DFT results

Formula	Symmetry	Case	Functional	Remark	Result
ordered Ga0.5Al0.5Sb	Pmn21	-	r²SCAN+D4	-	ΔEf -0.22 eV per atom
HfOSe	-	nanosheet, +2% equibiaxial in-plane strain	DFT (PBEsol)	doubtful	EA 2.46 eV